First-principles data

With MACE-MPA-0 (machine-learned potential), we obtain for monoclinic AgPt₂Si in #12 a formation energy of -0.3 eV/atom.